Mg5ZnIn6 (space group Immm); DFT-r2SCAN; width of the hyperbolic frequency range: 0.00 eV; mean ε2 over 800–2500 nm (interband only, no Drude term): 37
SrMg6Cu6 (space group Immm); DFT-r2SCAN; width of the hyperbolic frequency range: 0.00 eV; mean ε2 over 800–2500 nm (interband only, no Drude term): 51
LaIn6Sn (space group Cmmm); DFT-r2SCAN; width of the hyperbolic frequency range: 0.00 eV; mean ε2 over 800–2500 nm (interband only, no Drude term): 69
Sr2PdSb3 (space group Pmm2); r²SCAN+rVV10; width of the hyperbolic frequency range: 0.20 eV; mean ε2 over 800–2500 nm (interband only, no Drude term): 21
Ta14WRu (space group Cmmm); DFT-r2SCAN; width of the hyperbolic frequency range: 0.00 eV; mean ε2 over 800–2500 nm (interband only, no Drude term): 38
Sc5SiS5 (space group C2/m); DFT-r2SCAN; width of the hyperbolic frequency range: 0.00 eV; mean ε2 over 800–2500 nm (interband only, no Drude term): 3.8
FeNiAl2 (space group P4/mmm); DFT-r2SCAN; width of the hyperbolic frequency range: 0.00 eV; mean ε2 over 800–2500 nm (interband only, no Drude term): 27
Mg2Sn5 (space group Pmmn); DFT-r2SCAN; width of the hyperbolic frequency range: 0.00 eV; mean ε2 over 800–2500 nm (interband only, no Drude term): 83
Ta2Nb3Ru2 (space group C2/m); DFT-r2SCAN; width of the hyperbolic frequency range: 0.00 eV; mean ε2 over 800–2500 nm (interband only, no Drude term): 58
Ca4RuZn (space group C2/c); DFT-r2SCAN; width of the hyperbolic frequency range: 0.00 eV; mean ε2 over 800–2500 nm (interband only, no Drude term): 35
SrNi2GeP (space group I4mm); DFT-r2SCAN; width of the hyperbolic frequency range: 0.00 eV; mean ε2 over 800–2500 nm (interband only, no Drude term): 19
Sc3Mg3Pd2Au (space group P-62m); DFT-r2SCAN; width of the hyperbolic frequency range: 0.00 eV; mean ε2 over 800–2500 nm (interband only, no Drude term): 43
BiIn4SnS8 (space group R3m); r²SCAN+rVV10; width of the hyperbolic frequency range: 0.09 eV; mean ε2 over 800–2500 nm (interband only, no Drude term): 1.2
La2RuZn6 (space group C2/m); DFT-r2SCAN; width of the hyperbolic frequency range: 0.00 eV; mean ε2 over 800–2500 nm (interband only, no Drude term): 42
Ca4RhCu (space group C2/c); DFT-r2SCAN; width of the hyperbolic frequency range: 0.00 eV; mean ε2 over 800–2500 nm (interband only, no Drude term): 35
Mg2FeRh3 (space group P4/mmm); DFT-r2SCAN; width of the hyperbolic frequency range: 0.00 eV; mean ε2 over 800–2500 nm (interband only, no Drude term): 32